Simulation summary

When NiBaGe [P4/nmm, #129] is calculated with MACE-MPA-0 (machine-learned potential), the formation energy is -0.44 eV/atom. We ran DFT-PBEsol on Zr2NbTaN4 [Pmm2] and found that its formation energy is -1.55 eV/atom. When Ti2Si [I4/mcm, #140] is calculated with PET-OMat-S (machine-learned potential), the formation energy is -0.69 eV/atom. We ran DFT (LDA) on Sn5Si2C [Cmm2] (remark: doubtful: it includes the strain energy of another functional's geometry) and found that its formation energy is 0.40 eV/atom. When WAlLaO6 [P312, #149] is calculated with DFT-PBEsol, the formation energy is -2.88 eV/atom. We ran DFT-r2SCAN on V4AuSiC2 [P-6m2] and found that its formation energy is -0.53 eV/atom. We ran DFT-r2SCAN on Ga3PAs2 [Imm2, #44] and found that its formation energy is -0.48 eV/atom. We ran DFT-r2SCAN on HfZr3Ga4Sb4 [I4mm] and found that its formation energy is -0.47 eV/atom. When TaCuAg2Te4 [P-42m, #111] is calculated with DFT-r2SCAN, the formation energy is -0.30 eV/atom. We ran mBEEF on Na3Sr3P2Sb [P-62m] and found that its formation energy is -0.93 eV/atom. When Ag2PbSTe2 [Cmc21] is calculated with PET-OMat-S (machine-learned potential), the formation energy is -0.10 eV/atom. We ran DFT-HSE06 on CuPb2P3 [Imm2] (remark: doubtful: it includes the strain energy of another functional's geometry) and found that its formation energy is 0.16 eV/atom. We ran DFT-HSE06 on ZnNi2Sc3 [P4/mmm, #123] and found that its formation energy is -0.48 eV/atom. We ran SCAN on SnMgTe2 [P3m1, #156] and found that its formation energy is -0.55 eV/atom. We ran DFT-r2SCAN on PbIn2CdAs4 [I-42m, #121] and found that its formation energy is -0.23 eV/atom. When Sn2HgPb3Te6 [Amm2, #38] is calculated with MS-PBEl, the formation energy is -0.26 eV/atom. When Y2AsO2 [I4/mmm, #139] is calculated with DFT-PBEsol, the formation energy is -2.76 eV/atom. We ran MACE-MPA-0 (machine-learned potential) on MnNb2Zr [Immm, #71] and found that its formation energy is -0.03 eV/atom. When TaAlPb2O6 [Fm-3m, #225] is calculated with GAM, the formation energy is -1.81 eV/atom. When InHgCsF6 [P312, #149] is calculated with DFT (LDA), the formation energy is -2.35 eV/atom. We ran DFT (LDA) on L10 PdNi [P4/mmm, #123] (remark: doubtful: it includes the strain energy of another functional's geometry) and found that its formation energy is 0.11 eV/atom. When Ga2Al2N3P [Cmm2] is calculated with MS0, the formation energy is -0.69 eV/atom. We ran DFT-r2SCAN on SnCdNa2S3Se [Cm, #8] and found that its formation energy is -0.92 eV/atom. We ran DFT-r2SCAN on BiRb2OF5 [I4mm, #107] and found that its formation energy is -2.32 eV/atom. We ran DFT-PBEsol on AlCoMn2 [P4mm, #99] (remark: doubtful) and found that its formation energy is -0.26 eV/atom. When K2Cd2OSe2 [C2/m] is calculated with DFT (LDA), the formation energy is -1.07 eV/atom. When Hf2C [Fd-3m, #227] is calculated with MS-PBEl, the formation energy is -0.73 eV/atom. When Be7CdS5Se3 [P3m1, #156] is calculated with DFT-PBEsol, the formation energy is -0.88 eV/atom. When Hf3Ta3Sn2 [R32] is calculated with optB88-vdW, the formation energy is -0.06 eV/atom. When ordered In0.75Ga0.25P0.25As0.75 [P3m1, #156] is calculated with PET-OMat-S (machine-learned potential), the formation energy is -0.24 eV/atom. We ran TM on ordered Mg0.25Cd0.75S [C2/m, #12] (remark: doubtful: it includes the strain energy of another functional's geometry) and found that its formation energy is -0.84 eV/atom. When VTa2HfC3 [R3m, #160] is calculated with vdW-DF-cx (remark: doubtful: it includes the strain energy of another functional's geometry), the formation energy is -0.69 eV/atom.